Simulation summary

RPBE predicts that Ti at the Σ5 (001) twist grain boundary in fcc Ir (1.35 solute atoms per nm²) (remark: the same calculation in r2SCAN missed its lab check) has a segregation energy at the most stable site, relative to the most stable site in bulk Ir (negative = bound) of -0.17 eV.